DFT results

1. surface-hydroxylated anatase TiO2(001) (4.7 OH_t/nm²), Ti atom (in C6H15O3Ti; bonded to 3 O, and to 2 O of the surface) of the adsorbed product of the step O-Ti(OiPr)3* + H2O → O-Ti(OH)(OiPr)2* + iPrOH (earlier: Ti(OiPr)4 binds at O-H and loses OiPr as iPrOH), surface concentration Γ = 0.78 nm⁻²: PBEsol ΔSCF on r2SCAN+rVV10 geometries (remark: its lab check passed, but had no case like this; the real surface's full reconstruction is left out; its calibration, in a metal, may not carry over; the product may have lower forms; less sure for a transition metal in a compound) Ti 2p3/2 BE (vs. E_vac of the adsorbate-free surface, one-point calibration to experiment) 462.64 eV
2. Si(100)-(2×1), with one Cl on each dimer atom, O atom (in C4H8O; bonded to C, and to Si of the surface) of reacted butanal (inserted into a surface Si-Si bond), coverage 0.85 per nm²: HSE06 ΔSCF on r2SCAN+rVV10 geometries (remark: other products may be lower) O 1s BE (vs. E_vac of the adsorbate-free surface, one-point calibration to experiment) 537.15 eV
3. reaction Hf(N(CH3)2)2* + H* → Hf(N(CH3)2)* + HN(CH3)2* on Si-terminated HfSi(210) (axes b < c < a): optB88-vdW//rev-vdW-DF2 (remark: the same calculation in rev-vdW-DF2 missed its lab check; a lower minimum lies just before the saddle; no saddle was found on the path) Ea along the proposed path (from separately adsorbed reactants) 1.22 eV
4. F atom loss from gaseous RhF(CO)3 to form Rh(CO)3: PBE0-D3(BJ)//ωB97X-D3(BJ) (remark: not checked against measurements) bond dissociation energy (BDE) at 0 K 4.14 eV
5. gas-phase dissociation In(allyl)Me → In(allyl) + CH3: B2GP-PLYP-D3(BJ)//ωB97X-D3(BJ) (remark: not checked against measurements; a structure keeps a stray imaginary mode) bond dissociation energy (BDE) at 0 K 0.71 eV
6. monoclinic zirconium(IV) oxide, vacancy-N pair (V_O–N_O), charge 0, spin 1/2, on the O site with 4 Zr at a mean 2.21 Å and the O site with 3 Zr at a mean 2.09 Å, about C1 symmetry, nucleus: Zr with 6 O at 2.04 to 2.27 Å, with the most spin: hybrid DFT (HSE06) (remark: not checked against measurements) ⁹¹Zr nuclear quadrupole coupling constant (NQCC) -52.2 MHz, EFG asymmetry parameter η 0.61
7. gas-phase protolysis MoH2Cp2 + CH3OH → MoH2(CH3O)Cp + CpH: ωB97M-V//ωB97X-D3(BJ) (remark: this method missed its lab check on activation energies) enthalpy barrier at 298 K with respect to the free reactants on the singlet potential energy surface 171.9 kJ/mol
8. pentatitanium trisilicide (Ti5Si3) [P63/mcm], Co in solid solution, rich limits from the elemental reference phases or the onset of spontaneous vacancy formation, neglecting secondary compound phases: DFT (r2SCAN) (remark: this method missed its lab check) activation energy for Ti-vacancy-mediated diffusion at equilibrium under Ti-rich conditions, referenced to the most stable site 6.35 eV, equilibrium Ea for Ti-vacancy-assisted diffusion from the ground-state site, Si-rich 4.11 eV
9. gas-phase ion-pair formation e⁻ + AuMe(PMe3) → AuMe⁻ + PMe3⁺ + e⁻: ωB97M-V//ωB97X-D3(BJ) (remark: not checked against measurements) thermochemical threshold Eth(0 K) 9.22 eV
10. a-InGaZnO4 (low density, 4.75 g/cc), O atom (bonded to 3 Ga; 3.96 Å from the defect) at interstitial H (charge -1; as H on metal; nearest metals Ga at 1.5 Å, Ga at 3.2 Å and In at 4.0 Å): DFT (r2SCAN) (remark: such values missed their lab check; a learned potential made the glass; usually not the lowest form at this charge) electric quadrupole coupling constant C_Q of the O-17 nucleus 5.14 MHz, EFG asymmetry parameter η 0.75
11. monoclinic hafnium(IV) oxide, Sn-Mg pair (Sn_Hf–Mg_Hf), charge 0, atom: Sn with 6 O at 2.02 to 2.22 Å, part of the defect: PBEsol ΔSCF on r2SCAN geometries (remark: such values missed their lab check, which had only other elements) Sn 3d core-level binding energy shift relative to substitutional Sn on the Hf site in charge state 0 0.25 eV
12. sinoite (disilicon dinitride oxide), Fe substituting for Si (Fe_Si), charge -2, spin 2, about C1 symmetry, nucleus: Si with 3 N at 1.64 to 1.75 Å and 1 O at 1.65 Å, 2.97 Å from the atom with the most spin: PBEsol on HSE06 geometries (remark: the isotropic part lacks core polarization) ²⁹Si a_iso -1.01 MHz, b(²⁹Si) (A∥ = a + 2b) -0.45 MHz